Calculated properties

formula  experiment  theory  calculated VBM–CBM gap [eV]
wurtzite silicon carbide  band gap = 3.3 eV (2H)  GW (G0W0 from PBEsol)  3.14